First-principles data

Calculations on Ni₂Ti₄As₃ in Amm2, No. 38 with DFT (r2SCAN) yield a G-modulus of 83 GPa and an elastic modulus (E) of 212 GPa.
Calculations on Zr₃S₄ in Cmmm, No. 65 with DFT (r2SCAN) yield a G-modulus of 52 GPa and an elastic modulus (E) of 133 GPa.
With DFT (r2SCAN), we obtain for AlCr₃B₄ in Pmmm, No. 47 a G-modulus of 194 GPa and an elastic modulus (E) of 451 GPa.
Calculations on GaCu₂Sc₃ in P-3m1, No. 164 with DFT (r2SCAN) yield a G-modulus of 44 GPa and an elastic modulus (E) of 114 GPa.
With DFT (r2SCAN), we obtain for Y₄SiS₃ in I4/mmm, No. 139 a G-modulus of 59 GPa and an elastic modulus (E) of 145 GPa.
With r²SCAN+rVV10, we obtain for digallium tritelluride (Ga₂Te₃) in Cc, No. 9 a G-modulus of 20 GPa and an elastic modulus (E) of 49 GPa.
With DFT (r2SCAN), we obtain for V₃Ti₂C₄ in C2/m, No. 12 a G-modulus of 159 GPa and an elastic modulus (E) of 389 GPa.
With r²SCAN+rVV10, we obtain for chalcopyrite AGS in I-42d, No. 122 a G-modulus of 18 GPa and an elastic modulus (E) of 51 GPa. As measured, it has a shear modulus of 19 GPa and a Young's modulus of 52 GPa.
With r²SCAN+rVV10, we obtain for cubic BaF2 in Fm-3m a G-modulus of 26 GPa and an elastic modulus (E) of 68 GPa. When it is measured, the shear modulus is 25 GPa (cubic, polycrystal, 293 K) and the Young's modulus is 65.6 GPa (295 K, Hill average of single-crystal elastic constants).
Calculations on MoV₃O₆ in R3, No. 146 with r²SCAN+U yield a G-modulus of 62 GPa and an elastic modulus (E) of 170 GPa.
With DFT (r2SCAN), we obtain for Cu3Au-type Pt₃V a G-modulus of 116 GPa and an elastic modulus (E) of 302 GPa.
With DFT (r2SCAN), we obtain for CoZrGe₂ in P4/nmm, No. 129 a G-modulus of 84 GPa and an elastic modulus (E) of 204 GPa.
Calculations on PtLiH₃ in Pm-3m, No. 221 with DFT (r2SCAN) yield a G-modulus of 39 GPa and an elastic modulus (E) of 104 GPa.
Calculations on GaTi₃C in Cmcm, No. 63 with DFT (r2SCAN) yield a G-modulus of 115 GPa and an elastic modulus (E) of 277 GPa.
Calculations on IrFeMg in P4mm, No. 99 with DFT (r2SCAN) yield a G-modulus of 75 GPa and an elastic modulus (E) of 192 GPa.
Calculations on Sr2PF in Pmmn with DFT (r2SCAN) yield a G-modulus of 26 GPa and an elastic modulus (E) of 67 GPa.
Calculations on Cu₂PbSe₂S in Cmc2₁, No. 36 with DFT (r2SCAN) yield a G-modulus of 10 GPa and an elastic modulus (E) of 28.5 GPa.
Calculations on Sb₈Se₃ in R-3m, No. 166 with r²SCAN+rVV10 yield a G-modulus of 24 GPa and an elastic modulus (E) of 59 GPa.
With DFT (PBEsol), we obtain for NiGd₆Te₂ in P-62m, No. 189 a G-modulus of 36 GPa and an elastic modulus (E) of 90 GPa.
Calculations on Bi₂Sr₅O₂ in P4/mmm, No. 123 with r²SCAN+rVV10 yield a G-modulus of 28 GPa and an elastic modulus (E) of 70 GPa.
Calculations on Chevrel-phase Mo₆BaS₈ with DFT (r2SCAN) yield a G-modulus of 35 GPa and an elastic modulus (E) of 88 GPa.
With DFT (r2SCAN), we obtain for PdTiGe in P-62m, No. 189 a G-modulus of 65.9 GPa and an elastic modulus (E) of 174 GPa.
With r²SCAN+rVV10, we obtain for TlGe₃SbTe₅ in Cm, No. 8 a G-modulus of 17 GPa and an elastic modulus (E) of 44 GPa.
With DFT (r2SCAN), we obtain for Sn₆Co₄Gd in I-42m, No. 121 a G-modulus of 56 GPa and an elastic modulus (E) of 143 GPa.
With DFT (r2SCAN), we obtain for Ni₅Fe₄ in I4/mmm, No. 139 a G-modulus of 85 GPa and an elastic modulus (E) of 224 GPa.
Calculations on CdBeSi2N4 in I-4 with DFT (r2SCAN) yield a G-modulus of 118 GPa and an elastic modulus (E) of 297 GPa.
Calculations on AuTh₃C in Cmcm, No. 63 with DFT (r2SCAN) yield a G-modulus of 35 GPa and an elastic modulus (E) of 92 GPa.
With r²SCAN+rVV10, we obtain for AlGa₂AsS₃ in Cm, No. 8 a G-modulus of 29 GPa and an elastic modulus (E) of 73 GPa.
Calculations on AlLa₃S₆ in Cmc2₁, No. 36 with DFT (r2SCAN) yield a G-modulus of 25 GPa and an elastic modulus (E) of 65 GPa.
Calculations on potassium fluorohafnate (K₂HfF₆) in Fm-3m, No. 225 with DFT (r2SCAN) yield a G-modulus of 7 GPa and an elastic modulus (E) of 17 GPa.
With DFT (r2SCAN), we obtain for Ta3Mn7FeAl in P3m1 a G-modulus of 100 GPa and an elastic modulus (E) of 241 GPa.
With r²SCAN+rVV10, we obtain for Bi₃SbS₆ in P2₁/m, No. 11 a G-modulus of 19 GPa and an elastic modulus (E) of 48 GPa.